Computed values

N2 Nb1 Ta1 (#44) by LDA → theoretical direct band gap 0.621 eV